Calculated properties

With rev-vdW-DF2, we obtain for HI on Br-precovered Mo(110) (6.2 Br/nm²) (supercell area of 1.12 nm²) a d_min(I–Mo), adsorbate I to surface Mo of 2.80 Å and a r(I–H) within the adsorbate of 1.72 Å. With rev-vdW-DF2, we obtain for HI* on Si-terminated Mo3Si(110) (remark: some starts fell apart, so it may be short-lived) a d_min(I–Mo), adsorbate I to surface Mo of 2.91 Å and a r(I–H) within the adsorbate of 1.66 Å.